Computed values

With r2SCAN with independent particles and G0W0's gap, we obtain for Cs2AuI [Fm-3m] (gap: G0W0, wavelength: 589, thickness: 500) a spread of the onset of absorption between polarisations of 0.00 eV, an absorption coefficient at 589 nm of 0.00 per μm, a limiting solar efficiency of a film 500 nm thick of 0.0 %, an electronic permittivity by independent particles of 3.57 and a Abbe number of 22.9.
With r2SCAN with independent particles and HSE06's gap, we obtain for Ba₄TiAs₄ [P4̄3n] (gap: HSE06, wavelength: 589, thickness: 500) a spread of the onset of absorption between polarisations of 0.00 eV, an absorption coefficient at 589 nm of 24.41 per μm, a limiting solar efficiency of a film 500 nm thick of 29.4 % and an electronic permittivity by independent particles of 8.42.
Calculations on calcite-type vanadium(III) borate (gap: own, wavelength: 589, thickness: 500) with r2SCAN+U with independent particles and r2SCAN+U's gap yield a spread of the onset of absorption between polarisations of 0.17 eV, an absorption coefficient at 589 nm of 14.11 per μm, a limiting solar efficiency of a film 500 nm thick of 16.7 % and an electronic permittivity by independent particles of 4.66.
Calculations on CaCrSb [P4/nmm] (gap: HSE06, wavelength: 589, thickness: 500) with r2SCAN+rVV10 with independent particles and HSE06's gap yield a spread of the onset of absorption between polarisations of 0.24 eV, an absorption coefficient at 589 nm of 18.92 per μm, a limiting solar efficiency of a film 500 nm thick of 16.8 % and an electronic permittivity by independent particles of 12.71.
With r2SCAN+U with independent particles and HSE06's gap, we obtain for MoAsO₄ [P2₁/c] (gap: HSE06, wavelength: 490, thickness: 500) a spread of the onset of absorption between polarisations of 0.96 eV, an absorption coefficient at 490 nm of 2.37 per μm, a limiting solar efficiency of a film 500 nm thick of 13.7 % and an electronic permittivity by independent particles of 4.88.
Calculations on caesium antimony bromide [P3̄m1] (gap: G0W0, wavelength: 589, thickness: 500) with r2SCAN+rVV10 with independent particles and G0W0's gap yield a spread of the onset of absorption between polarisations of 0.27 eV, an absorption coefficient at 589 nm of 0.00 per μm, a limiting solar efficiency of a film 500 nm thick of 2.6 %, an electronic permittivity by independent particles of 4.29 and a Abbe number of 10.6.
Calculations on SnNbO₃F [P2₁/c] (gap: HSE06, wavelength: 589, thickness: 500) with r2SCAN with independent particles and HSE06's gap yield a spread of the onset of absorption between polarisations of 0.22 eV, an absorption coefficient at 589 nm of 0.00 per μm, a limiting solar efficiency of a film 500 nm thick of 3.9 %, an electronic permittivity by independent particles of 4.92 and a Abbe number of 13.1.
Calculations on SrHgSb₂O₇ [Imma] (gap: G0W0, wavelength: 589, thickness: 500) with r2SCAN with independent particles and G0W0's gap yield a spread of the onset of absorption between polarisations of 0.59 eV, an absorption coefficient at 589 nm of 0.00 per μm, a limiting solar efficiency of a film 500 nm thick of 0.1 %, an electronic permittivity by independent particles of 3.75 and a Abbe number of 37.1.
Calculations on MnF3 [C2/c] (gap: HSE06, wavelength: 589, thickness: 500) with r2SCAN+U with independent particles and HSE06's gap yield a spread of the onset of absorption between polarisations of 0.54 eV, an absorption coefficient at 589 nm of 0.00 per μm, a limiting solar efficiency of a film 500 nm thick of 14.6 % and an electronic permittivity by independent particles of 3.04.
With r2SCAN with independent particles and HSE06's gap, we obtain for Rb₅GeO₃(NH)(NH₂) [P1̄] (gap: HSE06, wavelength: 589, thickness: 500) a spread of the onset of absorption between polarisations of 0.85 eV, an absorption coefficient at 589 nm of 0.00 per μm, a limiting solar efficiency of a film 500 nm thick of 2.2 %, an electronic permittivity by independent particles of 2.74 and a Abbe number of 23.6.
With r2SCAN+rVV10 with independent particles and HSE06's gap, we obtain for MgAl₂Se₄ [P3̄m1] (gap: HSE06, wavelength: 589, thickness: 500) a spread of the onset of absorption between polarisations of 0.23 eV, an absorption coefficient at 589 nm of 0.12 per μm, a limiting solar efficiency of a film 500 nm thick of 8.2 % and an electronic permittivity by independent particles of 5.52.
With r2SCAN with independent particles and HSE06's gap, we obtain for NbVO₅ [Pnma] (gap: HSE06, wavelength: 589, thickness: 500) a spread of the onset of absorption between polarisations of 0.29 eV, an absorption coefficient at 589 nm of 0.00 per μm, a limiting solar efficiency of a film 500 nm thick of 1.0 %, an electronic permittivity by independent particles of 4.50 and a Abbe number of 13.9.